Calculated properties

Task: estimate the r2SCAN ΔSCF on r2SCAN+rVV10 geometries result for a surface O atom (bonded to Si; accepting an H bond from N, accepting an H bond from O; level with the adsorbate-free surface's top heavy atom) beside reacted HNEtMe (turned into C3H10N (with H from the slab, with no bond to the surface)) on silanol-terminated α-quartz SiO2(0001) slab (geminal SiOH: 9.7 nm⁻²) (θ = 0.70 nm⁻²) (remark: its lab check passed, but had no case like this; other products may be lower).
Answer: O 1s XPS peak position on a binding-energy scale zeroed at the adsorbate-free surface's vacuum level and calibrated with one measured line 536.09 eV, binding energy offset of the oxygen 1s photoemission peak from the substrate's own peak -1.92 eV, ΔBE_initial(O 1s) vs. substrate peak -1.61 eV and relaxation contribution to the O 1s chemical shift with respect to the substrate peak -0.31 eV